Simulation summary

Q: What does DFT (r2SCAN) give for an O atom (of a hydroxyl; neighbours Ga at 1.97 Å (which has 5 O), In at 2.15 Å (6 O); H at 0.975 Å; 0.98 Å from the defect) at interstitial H (charge -1; as a hydroxyl; nearest metals Zn at 2.2 Å, Zn at 2.3 Å, Ga at 2.4 Å, In at 2.7 Å and In at 3.0 Å) in InGaZnO4 with an amorphous structure (remark: not checked against measurements; a learned potential made the glass; it may ionize in a larger cell; metals trap two of the electrons, and in HSE06 such forms are almost never as stable as charge +1; includes a lasting rearrangement of the glass; without the cell's charged background, about 0.2 eV higher per unit of positive charge; with the core hole its sign may differ)?
A: The initial-state O 1s binding-energy shift (relative to its element's mean in the defect-free film) is 0.87 eV and the initial-state O 1s binding-energy shift (relative to the same atom without the defect) is 0.30 eV.